Calculated properties

Li8Pb3 (R-3m) (r2SCAN structure) was studied in LAK + Boltzmann transport with a constant mean free path (remark: not checked against measurements), where its [ρ(B) − ρ(0)]/ρ(0) (orbital, B ⊥ J, mean of three axes, Bλ = 100 T nm) equals 2.1 %, its [ρ(B) − ρ(0)]/ρ(0) (orbital, B ⊥ J, mean of three axes, Bλ = 1000 T nm) equals 54 %, its orbital contribution to the longitudinal magnetoresistance at Bλ = 100 T nm, averaged over x, y and z equals 0.70 % and its orbital contribution to the longitudinal magnetoresistance at Bλ = 1000 T nm, averaged over x, y and z equals 25 %.

Mg2TiIr5B2 (P4/mbm) (r2SCAN structure) was studied in r2SCAN + spin-orbit coupling + Boltzmann transport with a constant mean free path (remark: not checked against measurements), where its [ρ(B) − ρ(0)]/ρ(0) (orbital, B ⊥ J, mean of three axes, Bλ = 100 T nm) equals 3.7 %, its [ρ(B) − ρ(0)]/ρ(0) (orbital, B ⊥ J, mean of three axes, Bλ = 1000 T nm) equals 110 %, its orbital contribution to the longitudinal magnetoresistance at Bλ = 100 T nm, averaged over x, y and z equals 0.88 % and its orbital contribution to the longitudinal magnetoresistance at Bλ = 1000 T nm, averaged over x, y and z equals 18 %.

AuCd-type MoPt (r2SCAN structure, axes b < a < c) was studied in r2SCAN + Boltzmann transport with a constant mean free path (remark: not checked against measurements), where its [ρ(B) − ρ(0)]/ρ(0) (orbital, B ⊥ J, mean of three axes, Bλ = 100 T nm) equals 0.70 %, its [ρ(B) − ρ(0)]/ρ(0) (orbital, B ⊥ J, mean of three axes, Bλ = 1000 T nm) equals 25 %, its orbital contribution to the longitudinal magnetoresistance at Bλ = 100 T nm, averaged over x, y and z equals 0.23 % and its orbital contribution to the longitudinal magnetoresistance at Bλ = 1000 T nm, averaged over x, y and z equals 5.3 %.

Within r2SCAN + Boltzmann transport with a constant mean free path, Zr2PdSb3 (P-4m2) (r2SCAN structure) (remark: not checked against measurements) is found to have a [ρ(B) − ρ(0)]/ρ(0) (orbital, B ⊥ J, mean of three axes, Bλ = 100 T nm) of 3.2 %, a [ρ(B) − ρ(0)]/ρ(0) (orbital, B ⊥ J, mean of three axes, Bλ = 1000 T nm) of 87 %, an orbital contribution to the longitudinal magnetoresistance at Bλ = 100 T nm, averaged over x, y and z of 1.3 % and an orbital contribution to the longitudinal magnetoresistance at Bλ = 1000 T nm, averaged over x, y and z of 12 %.

Within HSE06 + Boltzmann transport with a constant mean free path, L12 Al3Zr (r2SCAN structure) (remark: not checked against measurements) is found to have a [ρ(B) − ρ(0)]/ρ(0) (orbital, B ⊥ J, mean of three axes, Bλ = 100 T nm) of 1.1 %, a [ρ(B) − ρ(0)]/ρ(0) (orbital, B ⊥ J, mean of three axes, Bλ = 1000 T nm) of 32 %, an orbital contribution to the longitudinal magnetoresistance at Bλ = 100 T nm, averaged over x, y and z of 0.58 % and an orbital contribution to the longitudinal magnetoresistance at Bλ = 1000 T nm, averaged over x, y and z of 11 %.

Y2Ni12P7 (P-6) (r2SCAN structure) was studied in LAK + Boltzmann transport with a constant mean free path (remark: not checked against measurements), where its [ρ(B) − ρ(0)]/ρ(0) (orbital, B ⊥ J, mean of three axes, Bλ = 100 T nm) equals 2.3 %, its [ρ(B) − ρ(0)]/ρ(0) (orbital, B ⊥ J, mean of three axes, Bλ = 1000 T nm) equals 79 %, its orbital contribution to the longitudinal magnetoresistance at Bλ = 100 T nm, averaged over x, y and z equals 1.1 % and its orbital contribution to the longitudinal magnetoresistance at Bλ = 1000 T nm, averaged over x, y and z equals 22 %.

BaNi2P2 (I4/mmm) (r2SCAN structure) was studied in LAK + Boltzmann transport with a constant mean free path (remark: not checked against measurements), where its [ρ(B) − ρ(0)]/ρ(0) (orbital, B ⊥ J, mean of three axes, Bλ = 100 T nm) equals 0.96 %, its [ρ(B) − ρ(0)]/ρ(0) (orbital, B ⊥ J, mean of three axes, Bλ = 1000 T nm) equals 34 %, its orbital contribution to the longitudinal magnetoresistance at Bλ = 100 T nm, averaged over x, y and z equals 0.25 % and its orbital contribution to the longitudinal magnetoresistance at Bλ = 1000 T nm, averaged over x, y and z equals 10 %.

Within r2SCAN + spin-orbit coupling + Boltzmann transport with a constant mean free path, LuRh3C (Pm-3m) (r2SCAN structure) (remark: not checked against measurements) is found to have a [ρ(B) − ρ(0)]/ρ(0) (orbital, B ⊥ J, mean of three axes, Bλ = 100 T nm) of 1.3 %, a [ρ(B) − ρ(0)]/ρ(0) (orbital, B ⊥ J, mean of three axes, Bλ = 1000 T nm) of 75 %, an orbital contribution to the longitudinal magnetoresistance at Bλ = 100 T nm, averaged over x, y and z of 0.12 % and an orbital contribution to the longitudinal magnetoresistance at Bλ = 1000 T nm, averaged over x, y and z of 1.3 %.

Within r2SCAN + spin-orbit coupling + Boltzmann transport with a constant mean free path, CsRu2As2 (I4/mmm) (r2SCAN structure) (remark: not checked against measurements) is found to have a [ρ(B) − ρ(0)]/ρ(0) (orbital, B ⊥ J, mean of three axes, Bλ = 100 T nm) of 0.93 %, a [ρ(B) − ρ(0)]/ρ(0) (orbital, B ⊥ J, mean of three axes, Bλ = 1000 T nm) of 24 %, an orbital contribution to the longitudinal magnetoresistance at Bλ = 100 T nm, averaged over x, y and z of 0.11 % and an orbital contribution to the longitudinal magnetoresistance at Bλ = 1000 T nm, averaged over x, y and z of 1.5 %.

Within r2SCAN + Boltzmann transport with a constant mean free path, LaCu2Si2 (I4/mmm) (r2SCAN structure) (remark: not checked against measurements) is found to have a [ρ(B) − ρ(0)]/ρ(0) (orbital, B ⊥ J, mean of three axes, Bλ = 100 T nm) of 0.77 %, a [ρ(B) − ρ(0)]/ρ(0) (orbital, B ⊥ J, mean of three axes, Bλ = 1000 T nm) of 25 %, an orbital contribution to the longitudinal magnetoresistance at Bλ = 100 T nm, averaged over x, y and z of 0.54 % and an orbital contribution to the longitudinal magnetoresistance at Bλ = 1000 T nm, averaged over x, y and z of 20 %.

Within LAK + Boltzmann transport with a constant mean free path, HfP2 (Pnma) (r2SCAN structure, axes b < a < c) (remark: not checked against measurements) is found to have a [ρ(B) − ρ(0)]/ρ(0) (orbital, B ⊥ J, mean of three axes, Bλ = 100 T nm) of 3.3 %, a [ρ(B) − ρ(0)]/ρ(0) (orbital, B ⊥ J, mean of three axes, Bλ = 1000 T nm) of 83 %, an orbital contribution to the longitudinal magnetoresistance at Bλ = 100 T nm, averaged over x, y and z of 1.8 % and an orbital contribution to the longitudinal magnetoresistance at Bλ = 1000 T nm, averaged over x, y and z of 24 %.

Within HSE06 + Boltzmann transport with a constant mean free path, CaAl2Si2 (P-3m1) (r2SCAN structure) (remark: not checked against measurements; its Fermi surface is small, so slight doping could change this greatly) is found to have a [ρ(B) − ρ(0)]/ρ(0) (orbital, B ⊥ J, mean of three axes, Bλ = 100 T nm) of 5.2 %, a [ρ(B) − ρ(0)]/ρ(0) (orbital, B ⊥ J, mean of three axes, Bλ = 1000 T nm) of 220 %, an orbital contribution to the longitudinal magnetoresistance at Bλ = 100 T nm, averaged over x, y and z of 1.5 % and an orbital contribution to the longitudinal magnetoresistance at Bλ = 1000 T nm, averaged over x, y and z of 18 %.

Within r2SCAN + spin-orbit coupling + Boltzmann transport with a constant mean free path, NbCoSi (Pnma) (r2SCAN structure, axes b < a < c) (remark: not checked against measurements) is found to have a [ρ(B) − ρ(0)]/ρ(0) (orbital, B ⊥ J, mean of three axes, Bλ = 100 T nm) of 2.5 %, a [ρ(B) − ρ(0)]/ρ(0) (orbital, B ⊥ J, mean of three axes, Bλ = 1000 T nm) of 79 %, an orbital contribution to the longitudinal magnetoresistance at Bλ = 100 T nm, averaged over x, y and z of 0.86 % and an orbital contribution to the longitudinal magnetoresistance at Bλ = 1000 T nm, averaged over x, y and z of 18 %.

Within HSE06 + Boltzmann transport with a constant mean free path, Nb2Te3 (C2/m) (r2SCAN structure, axes b < c < a) (remark: not checked against measurements; without dispersion, so weakly bound layers or chains may lie too far apart) is found to have a [ρ(B) − ρ(0)]/ρ(0) (orbital, B ⊥ J, mean of three axes, Bλ = 100 T nm) of 3.8 %, a [ρ(B) − ρ(0)]/ρ(0) (orbital, B ⊥ J, mean of three axes, Bλ = 1000 T nm) of 88 %, an orbital contribution to the longitudinal magnetoresistance at Bλ = 100 T nm, averaged over x, y and z of 2.6 % and an orbital contribution to the longitudinal magnetoresistance at Bλ = 1000 T nm, averaged over x, y and z of 42 %.

Chevrel-phase SnMo6Se8 (r2SCAN structure) was studied in HSE06 + Boltzmann transport with a constant mean free path (remark: not checked against measurements), where its [ρ(B) − ρ(0)]/ρ(0) (orbital, B ⊥ J, mean of three axes, Bλ = 100 T nm) equals 2.8 %, its [ρ(B) − ρ(0)]/ρ(0) (orbital, B ⊥ J, mean of three axes, Bλ = 1000 T nm) equals 83 %, its orbital contribution to the longitudinal magnetoresistance at Bλ = 100 T nm, averaged over x, y and z equals 1.1 % and its orbital contribution to the longitudinal magnetoresistance at Bλ = 1000 T nm, averaged over x, y and z equals 19 %.

Ir4Si5 (P21/m) (r2SCAN structure, axes b < a < c) was studied in LAK + Boltzmann transport with a constant mean free path (remark: not checked against measurements), where its [ρ(B) − ρ(0)]/ρ(0) (orbital, B ⊥ J, mean of three axes, Bλ = 100 T nm) equals 1.1 %, its [ρ(B) − ρ(0)]/ρ(0) (orbital, B ⊥ J, mean of three axes, Bλ = 1000 T nm) equals 32 %, its orbital contribution to the longitudinal magnetoresistance at Bλ = 100 T nm, averaged over x, y and z equals 0.33 % and its orbital contribution to the longitudinal magnetoresistance at Bλ = 1000 T nm, averaged over x, y and z equals 8.8 %.

Within LAK + Boltzmann transport with a constant mean free path, LuCuSn (P63/mmc) (r2SCAN structure) (remark: not checked against measurements) is found to have a [ρ(B) − ρ(0)]/ρ(0) (orbital, B ⊥ J, mean of three axes, Bλ = 100 T nm) of 1.2 %, a [ρ(B) − ρ(0)]/ρ(0) (orbital, B ⊥ J, mean of three axes, Bλ = 1000 T nm) of 43 %, an orbital contribution to the longitudinal magnetoresistance at Bλ = 100 T nm, averaged over x, y and z of 0.32 % and an orbital contribution to the longitudinal magnetoresistance at Bλ = 1000 T nm, averaged over x, y and z of 7.1 %.

Within HSE06 + Boltzmann transport with a constant mean free path, TaRuTe4 (Pmn21) (r2SCAN structure, axes a < b < c) (remark: not checked against measurements; without dispersion, so weakly bound layers or chains may lie too far apart) is found to have a [ρ(B) − ρ(0)]/ρ(0) (orbital, B ⊥ J, mean of three axes, Bλ = 100 T nm) of 2.5 %, a [ρ(B) − ρ(0)]/ρ(0) (orbital, B ⊥ J, mean of three axes, Bλ = 1000 T nm) of 100 %, an orbital contribution to the longitudinal magnetoresistance at Bλ = 100 T nm, averaged over x, y and z of 1.3 % and an orbital contribution to the longitudinal magnetoresistance at Bλ = 1000 T nm, averaged over x, y and z of 27 %.

CaRu2Ge2 (I4/mmm) (r2SCAN structure) was studied in LAK + Boltzmann transport with a constant mean free path (remark: not checked against measurements), where its [ρ(B) − ρ(0)]/ρ(0) (orbital, B ⊥ J, mean of three axes, Bλ = 100 T nm) equals 1.4 %, its [ρ(B) − ρ(0)]/ρ(0) (orbital, B ⊥ J, mean of three axes, Bλ = 1000 T nm) equals 50 %, its orbital contribution to the longitudinal magnetoresistance at Bλ = 100 T nm, averaged over x, y and z equals 0.60 % and its orbital contribution to the longitudinal magnetoresistance at Bλ = 1000 T nm, averaged over x, y and z equals 9.3 %.

Hg3Tl (Pm-3m) (r2SCAN structure) was studied in HSE06 + Boltzmann transport with a constant mean free path (remark: not checked against measurements), where its [ρ(B) − ρ(0)]/ρ(0) (orbital, B ⊥ J, mean of three axes, Bλ = 100 T nm) equals 1.8 %, its [ρ(B) − ρ(0)]/ρ(0) (orbital, B ⊥ J, mean of three axes, Bλ = 1000 T nm) equals 31 %, its orbital contribution to the longitudinal magnetoresistance at Bλ = 100 T nm, averaged over x, y and z equals 1.5 % and its orbital contribution to the longitudinal magnetoresistance at Bλ = 1000 T nm, averaged over x, y and z equals 18 %.

Within r2SCAN + spin-orbit coupling + Boltzmann transport with a constant mean free path, CaPdCd2 (Pnma) (r2SCAN structure, axes c < a < b) (remark: not checked against measurements) is found to have a [ρ(B) − ρ(0)]/ρ(0) (orbital, B ⊥ J, mean of three axes, Bλ = 100 T nm) of 6.0 %, a [ρ(B) − ρ(0)]/ρ(0) (orbital, B ⊥ J, mean of three axes, Bλ = 1000 T nm) of 110 %, an orbital contribution to the longitudinal magnetoresistance at Bλ = 100 T nm, averaged over x, y and z of 1.9 % and an orbital contribution to the longitudinal magnetoresistance at Bλ = 1000 T nm, averaged over x, y and z of 27 %.

A15 Mo3Ge (r2SCAN structure) was studied in HSE06 + Boltzmann transport with a constant mean free path (remark: not checked against measurements), where its [ρ(B) − ρ(0)]/ρ(0) (orbital, B ⊥ J, mean of three axes, Bλ = 100 T nm) equals 2.0 %, its [ρ(B) − ρ(0)]/ρ(0) (orbital, B ⊥ J, mean of three axes, Bλ = 1000 T nm) equals 36 %, its orbital contribution to the longitudinal magnetoresistance at Bλ = 100 T nm, averaged over x, y and z equals 0.31 % and its orbital contribution to the longitudinal magnetoresistance at Bλ = 1000 T nm, averaged over x, y and z equals 3.3 %.

Within HSE06 + Boltzmann transport with a constant mean free path, La2Ni3 (Cmce) (r2SCAN structure, axes a < c < b) (remark: not checked against measurements) is found to have a [ρ(B) − ρ(0)]/ρ(0) (orbital, B ⊥ J, mean of three axes, Bλ = 100 T nm) of 2.7 %, a [ρ(B) − ρ(0)]/ρ(0) (orbital, B ⊥ J, mean of three axes, Bλ = 1000 T nm) of 70 %, an orbital contribution to the longitudinal magnetoresistance at Bλ = 100 T nm, averaged over x, y and z of 1.1 % and an orbital contribution to the longitudinal magnetoresistance at Bλ = 1000 T nm, averaged over x, y and z of 22 %.

Rh2Ge (Pnma) (r2SCAN structure, axes b < a < c) was studied in HSE06 + Boltzmann transport with a constant mean free path (remark: not checked against measurements), where its [ρ(B) − ρ(0)]/ρ(0) (orbital, B ⊥ J, mean of three axes, Bλ = 100 T nm) equals 2.7 %, its [ρ(B) − ρ(0)]/ρ(0) (orbital, B ⊥ J, mean of three axes, Bλ = 1000 T nm) equals 56 %, its orbital contribution to the longitudinal magnetoresistance at Bλ = 100 T nm, averaged over x, y and z equals 1.1 % and its orbital contribution to the longitudinal magnetoresistance at Bλ = 1000 T nm, averaged over x, y and z equals 19 %.

Within HSE06 + Boltzmann transport with a constant mean free path, Rb2Au3 (Immm) (r2SCAN structure, axes a < b < c) (remark: not checked against measurements) is found to have a [ρ(B) − ρ(0)]/ρ(0) (orbital, B ⊥ J, mean of three axes, Bλ = 100 T nm) of 1.0 %, a [ρ(B) − ρ(0)]/ρ(0) (orbital, B ⊥ J, mean of three axes, Bλ = 1000 T nm) of 24 %, an orbital contribution to the longitudinal magnetoresistance at Bλ = 100 T nm, averaged over x, y and z of 0.45 % and an orbital contribution to the longitudinal magnetoresistance at Bλ = 1000 T nm, averaged over x, y and z of 9.1 %.

Within LAK + Boltzmann transport with a constant mean free path, Zr2Ni2Sn (P4/mbm) (r2SCAN structure) (remark: not checked against measurements) is found to have a [ρ(B) − ρ(0)]/ρ(0) (orbital, B ⊥ J, mean of three axes, Bλ = 100 T nm) of 1.0 %, a [ρ(B) − ρ(0)]/ρ(0) (orbital, B ⊥ J, mean of three axes, Bλ = 1000 T nm) of 41 %, an orbital contribution to the longitudinal magnetoresistance at Bλ = 100 T nm, averaged over x, y and z of 0.71 % and an orbital contribution to the longitudinal magnetoresistance at Bλ = 1000 T nm, averaged over x, y and z of 21 %.

Within PBEsol + Boltzmann transport with a constant mean free path, ScIrGe (Pnma) (r2SCAN structure, axes b < a < c) (remark: not checked against measurements) is found to have a [ρ(B) − ρ(0)]/ρ(0) (orbital, B ⊥ J, mean of three axes, Bλ = 100 T nm) of 0.91 %, a [ρ(B) − ρ(0)]/ρ(0) (orbital, B ⊥ J, mean of three axes, Bλ = 1000 T nm) of 37 %, an orbital contribution to the longitudinal magnetoresistance at Bλ = 100 T nm, averaged over x, y and z of 0.36 % and an orbital contribution to the longitudinal magnetoresistance at Bλ = 1000 T nm, averaged over x, y and z of 9.5 %.

ZrBe5 (P6/mmm) (r2SCAN structure) was studied in r2SCAN + Boltzmann transport with a constant mean free path (remark: not checked against measurements), where its [ρ(B) − ρ(0)]/ρ(0) (orbital, B ⊥ J, mean of three axes, Bλ = 100 T nm) equals 1.8 %, its [ρ(B) − ρ(0)]/ρ(0) (orbital, B ⊥ J, mean of three axes, Bλ = 1000 T nm) equals 76 %, its orbital contribution to the longitudinal magnetoresistance at Bλ = 100 T nm, averaged over x, y and z equals 0.47 % and its orbital contribution to the longitudinal magnetoresistance at Bλ = 1000 T nm, averaged over x, y and z equals 6.3 %.

A15 Nb3Te (r2SCAN structure) was studied in r2SCAN + Boltzmann transport with a constant mean free path (remark: not checked against measurements), where its [ρ(B) − ρ(0)]/ρ(0) (orbital, B ⊥ J, mean of three axes, Bλ = 100 T nm) equals 1.7 %, its [ρ(B) − ρ(0)]/ρ(0) (orbital, B ⊥ J, mean of three axes, Bλ = 1000 T nm) equals 36 %, its orbital contribution to the longitudinal magnetoresistance at Bλ = 100 T nm, averaged over x, y and z equals 0.31 % and its orbital contribution to the longitudinal magnetoresistance at Bλ = 1000 T nm, averaged over x, y and z equals 4.6 %.

Pt2Al (Pmma) (r2SCAN structure, axes b < c < a) was studied in PBEsol + Boltzmann transport with a constant mean free path (remark: not checked against measurements), where its [ρ(B) − ρ(0)]/ρ(0) (orbital, B ⊥ J, mean of three axes, Bλ = 100 T nm) equals 3.2 %, its [ρ(B) − ρ(0)]/ρ(0) (orbital, B ⊥ J, mean of three axes, Bλ = 1000 T nm) equals 97 %, its orbital contribution to the longitudinal magnetoresistance at Bλ = 100 T nm, averaged over x, y and z equals 1.1 % and its orbital contribution to the longitudinal magnetoresistance at Bλ = 1000 T nm, averaged over x, y and z equals 16 %.

Within r2SCAN + Boltzmann transport with a constant mean free path, La2Zn3Ge6 (Cmcm) (r2SCAN structure, axes c < a < b) (remark: not checked against measurements) is found to have a [ρ(B) − ρ(0)]/ρ(0) (orbital, B ⊥ J, mean of three axes, Bλ = 100 T nm) of 6.1 %, a [ρ(B) − ρ(0)]/ρ(0) (orbital, B ⊥ J, mean of three axes, Bλ = 1000 T nm) of 120 %, an orbital contribution to the longitudinal magnetoresistance at Bλ = 100 T nm, averaged over x, y and z of 2.5 % and an orbital contribution to the longitudinal magnetoresistance at Bλ = 1000 T nm, averaged over x, y and z of 23 %.

CuAu3 (Pm-3m) (r2SCAN structure) was studied in r2SCAN + Boltzmann transport with a constant mean free path (remark: not checked against measurements), where its [ρ(B) − ρ(0)]/ρ(0) (orbital, B ⊥ J, mean of three axes, Bλ = 100 T nm) equals 3.0 %, its [ρ(B) − ρ(0)]/ρ(0) (orbital, B ⊥ J, mean of three axes, Bλ = 1000 T nm) equals 56 %, its orbital contribution to the longitudinal magnetoresistance at Bλ = 100 T nm, averaged over x, y and z equals 0.73 % and its orbital contribution to the longitudinal magnetoresistance at Bλ = 1000 T nm, averaged over x, y and z equals 14 %.